Calculated properties

PET-OMAD-S (machine-learned potential) gives SiW [P2$_{1}$3, #198] a shear modulus (Hill average) of 120.5 GPa, a Young's modulus (Hill average) of 308.4 GPa, an elastic constant C11 of 370.4 GPa, an elastic constant C12 of 164.7 GPa, an elastic constant C44 of 134.0 GPa and a Poisson's ratio (Hill average) of 0.280.

DFT (LDA) gives TiKF$_{2}$Cl$_{2}$ [P4/mmm, #123] a density of states within about 0.4 eV of the Fermi level of 0.402 states/eV per atom, a spin polarisation near the Fermi level of 91.73 % and a largest spin moment on one atom of 0.906 μB.

GFN1-xTB (tight binding) predicts that W [Pm-3n] (+1% uniaxial strain along [110]) (remark: without LO-TO splitting) has a highest zone-center phonon of 376 cm-1.

hybrid DFT (HSE06) gives Cu$_{3}$Ti [P4/mmm, #123] a calculated band gap of 0.00 eV.